Simulation summary

Crystal; Space group; System; Method; Remark; Result
BaHfSi3O9; P-6c2; Si vacancy; r2SCAN with HSE06 band edges; -; "N_unpaired (q = +2) 0.00; N_unpaired (q = +1) 1; N_unpaired (q = -1) 1; N_unpaired (q = -2) 0.00; N_unpaired (q = -3) 1; N_unpaired (q = -4) 0.00"
CuAu-ordered In0.5Ga0.5P; P-4m2; native Ga interstitial (Ga_i); HSE06; further charges may be stable; "ZPL position for electron capture by a center of charge +2 1.14 eV; structural relaxation energy after a defect of charge +2 captures an electron 0.18 eV; photoluminescence peak energy for radiative recombination of a conduction-band electron with the defect in charge state +2 0.96 eV; PL band width W(300 K) for electron capture by the +2 state 0.23 eV"
La2Pd2In; P4/mbm; (110) facet, outermost layer a half layer of Pd, subsurface La; r²SCAN; -; work function Φ 3.2 eV
Ti2FeSi2; C2/m; -; r²SCAN; -; "minimum iron–silicon bond distance d_min 2.21 Å; minimum titanium–silicon bond distance d_min 2.57 Å"
InAl4Sb5; Imm2; (010) surface, ending in AlSb over AlSb, AlSb and InSb, from the bulk band edges; HSE06; -; ionisation energy 5.1 eV
wurtzite aluminum nitride; P6_3mc; Si-Zr pair (SiAl–ZrAl); HSE06; the host may rearrange around Si_Al–Zr_Al(-1); "(0/-) thermodynamic transition level above the valence band edge 4.99 eV; (0/-) thermodynamic transition level below the conduction band edge 0.60 eV"
ZnBe2S3; Fdd2; Cr on Zn's site; r2SCAN with HSE06 band edges; -; "(2+/+) thermodynamic transition level above the valence band edge 0.28 eV; (2+/+) thermodynamic transition level below the conduction band edge 3.82 eV; (+/0) thermodynamic transition level above the valence band edge 1.28 eV; (+/0) thermodynamic transition level below the conduction band edge 2.82 eV; (0/-) thermodynamic transition level above the valence band edge 2.75 eV; (0/-) thermodynamic transition level below the conduction band edge 1.35 eV"
Bi2Cu2O2TeS; P4mm; (101) surface, ending in Te over O, from the bulk band edges; HSE06; -; E_vac − E_CBM 4.7 eV
Cr2NiB2; Immm; neutral Ni monovacancy (VNi), Ni-rich; r²SCAN; -; defect formation energy 2.0 eV
NaNd2OsO6; P2_1/c; (11-3) facet, outermost layer O, subsurface 2 O; r²SCAN; 4f levels left out; "filled surface-state level above E_v 0.57 eV; offset of the empty surface band minimum below the bulk CBM 0.14 eV; tensile surface stress τ averaged over in-plane directions 0.4 N/m"
brannerite-type zinc metavanadate; -; vanadium-on-Zn antisite; r2SCAN with HSE06 band edges; -; "zero-phonon line for hole capture in charge state +1 1.97 eV; Franck-Condon shift d_FC for capture of a hole by a center of charge +1 0.45 eV; mean phonon energy ħω for hole capture at q = +1 102 meV; lower-bound estimate of the Huang–Rhys parameter S for hole trapping in charge state +1 4.4; classical barrier for nonradiative hole capture in charge state +1 1.31 eV; PL band maximum ħω_max for radiative capture of a VBM hole in charge state +1 1.53 eV"
HgCd2Te3; Cmc2_1; Te-on-Cd antisite (TeCd); r2SCAN+rVV10 with HSE06 band edges; -; "ZPL position for electron capture by a center of charge +1 0.86 eV; structural relaxation energy after a defect of charge +1 captures an electron 0.57 eV; average phonon energy for electron capture in charge state +1 10 meV; lower bound to the Huang-Rhys S factor for electron capture at a centre in charge state +1 57.6; classical barrier for nonradiative electron capture in the +1 charge state 0.04 eV"
MnFeCuGe2; Pmma; (100) facet, outermost layer a half layer of FeGe2, subsurface MnCu; r²SCAN; -; work function Φ 4.5 eV
CuHg2AlS4; I-4; Hg on Cu's site, in the growth that favours it most; r2SCAN with HSE06 band edges; further charges may be stable; "E_form at the VBM (q = +1) -0.61 eV; E_form at the VBM (q = 0) 0.71 eV"
KNd2CuS4; Cmcm; (130) facet, outermost layer a half layer of Cu, subsurface K, from the bulk band edges; r²SCAN; 4f levels left out; E_vac − E_CBM 3.2 eV
HfSiO4; I41/amd; F on O's site; PBE0; the host may rearrange around F_O(-1); (+/-) thermodynamic transition level above the valence band edge 5.87 eV